{"compound": "PbPtS", "space_group": "P2_13", "system": "temperature: 600, bands: hse06, carriers: holes, doping: 19", "method": "AMSET without the carriers' screening of phonons (r2SCAN's bands fitted to HSE06's, with spin-orbit coupling)", "μh (AMSET, 600 K) [cm²/(V s)]": 184, "hole drift mobility along the second-best axis at T = 600 K from AMSET [cm²/(V s)]": 184, "fraction of hole scattering due to polar phonons in the pure crystal at 600 K [%]": 86, "polar optical phonon scattering rate of holes in the pure crystal at 600 K [per ps]": 24.1, "μh (p = 10¹⁹ cm⁻³, 600 K, AMSET) [cm²/(V s)]": 170, "hole conductivity σp from AMSET (10¹⁹ holes/cm³, 600 K) [S/cm]": 365}
{"compound": "BaCeAs2", "space_group": "Fd-3m", "system": "temperature: 600, bands: hse06, carriers: holes, doping: 19", "method": "AMSET without the carriers' screening of phonons (r2SCAN's bands fitted to HSE06's, with spin-orbit coupling)", "μh (AMSET, 600 K) [cm²/(V s)]": 8, "hole drift mobility along the second-best axis at T = 600 K from AMSET [cm²/(V s)]": 8, "fraction of hole scattering due to polar phonons in the pure crystal at 600 K [%]": 94, "polar optical phonon scattering rate of holes in the pure crystal at 600 K [per ps]": 160.6, "μh (p = 10¹⁹ cm⁻³, 600 K, AMSET) [cm²/(V s)]": 8, "hole conductivity σp from AMSET (10¹⁹ holes/cm³, 600 K) [S/cm]": 12}
{"compound": "Ge2SeS", "space_group": "Pmc2_1", "system": "temperature: 600, carriers: holes, doping: 19", "method": "AMSET, without screening, in r2SCAN with spin-orbit coupling", "μh (AMSET, 600 K) [cm²/(V s)]": 9, "Seebeck coefficient calculated with AMSET at 600 K and a hole concentration of 10¹⁹ cm⁻³ [μV/K]": 468, "AMSET-calculated p-type power factor maximized over carrier concentration at 600 K [μW/(cm K²)]": 14.7}
{"compound": "YInS2", "space_group": "R-3m", "system": "temperature: 600, bands: hse06, carriers: holes, doping: 19", "method": "AMSET without the carriers' screening of phonons (r2SCAN's bands fitted to HSE06's, with spin-orbit coupling)", "μh (AMSET, 600 K) [cm²/(V s)]": 19, "hole drift mobility along the second-best axis at T = 600 K from AMSET [cm²/(V s)]": 11, "fraction of hole scattering due to polar phonons in the pure crystal at 600 K [%]": 97, "polar optical phonon scattering rate of holes in the pure crystal at 600 K [per ps]": 286.5, "μh (p = 10¹⁹ cm⁻³, 600 K, AMSET) [cm²/(V s)]": 18, "hole conductivity σp from AMSET (10¹⁹ holes/cm³, 600 K) [S/cm]": 29}
{"compound": "Ag2ZnSiTe4", "space_group": "I-4", "system": "temperature: 600, bands: hse06, carriers: holes, doping: 19", "method": "AMSET without the carriers' screening of phonons (r2SCAN's bands fitted to HSE06's, with spin-orbit coupling)", "μh (AMSET, 600 K) [cm²/(V s)]": 45, "hole drift mobility along the second-best axis at T = 600 K from AMSET [cm²/(V s)]": 43, "fraction of hole scattering due to polar phonons in the pure crystal at 600 K [%]": 91, "polar optical phonon scattering rate of holes in the pure crystal at 600 K [per ps]": 65.1, "μh (p = 10¹⁹ cm⁻³, 600 K, AMSET) [cm²/(V s)]": 34, "hole conductivity σp from AMSET (10¹⁹ holes/cm³, 600 K) [S/cm]": 54}
{"compound": "CuScOSe", "space_group": "P4/nmm", "system": "temperature: 600, bands: hse06, carriers: holes, doping: 21", "method": "AMSET (r2SCAN's bands fitted to HSE06's, with spin-orbit coupling)", "μh (AMSET, 600 K) [cm²/(V s)]": 7, "hole drift mobility along the second-best axis at T = 600 K from AMSET [cm²/(V s)]": 10, "fraction of hole scattering due to polar phonons in the pure crystal at 600 K [%]": 96, "polar optical phonon scattering rate of holes in the pure crystal at 600 K [per ps]": 317.8, "hole mobility calculated with AMSET at 600 K for a carrier concentration of 10²¹ cm⁻³ [cm²/(V s)]": 24, "electrical conductivity at a hole concentration of 10²¹ cm⁻³ and 600 K (AMSET) [S/cm]": 3776}
{"compound": "YAuTe2", "space_group": "P-42_1m", "system": "temperature: 600, bands: hse06, carriers: holes, doping: 19", "method": "AMSET without the carriers' screening of phonons (r2SCAN's bands fitted to HSE06's, with spin-orbit coupling)", "μh (AMSET, 600 K) [cm²/(V s)]": 70, "hole drift mobility along the second-best axis at T = 600 K from AMSET [cm²/(V s)]": 77, "fraction of hole scattering due to polar phonons in the pure crystal at 600 K [%]": 96, "polar optical phonon scattering rate of holes in the pure crystal at 600 K [per ps]": 75.6, "μh (p = 10¹⁹ cm⁻³, 600 K, AMSET) [cm²/(V s)]": 58, "hole conductivity σp from AMSET (10¹⁹ holes/cm³, 600 K) [S/cm]": 92}
{"compound": "Cs2KSb", "space_group": "P6_3/mmc", "system": "temperature: 600, bands: hse06, carriers: holes, doping: 19", "method": "AMSET without the carriers' screening of phonons (r2SCAN's bands fitted to HSE06's, with spin-orbit coupling)", "μh (AMSET, 600 K) [cm²/(V s)]": 0.0, "hole drift mobility along the second-best axis at T = 600 K from AMSET [cm²/(V s)]": 0.0, "fraction of hole scattering due to polar phonons in the pure crystal at 600 K [%]": 92, "polar optical phonon scattering rate of holes in the pure crystal at 600 K [per ps]": 692.6, "μh (p = 10¹⁹ cm⁻³, 600 K, AMSET) [cm²/(V s)]": 0.0, "hole conductivity σp from AMSET (10¹⁹ holes/cm³, 600 K) [S/cm]": 1}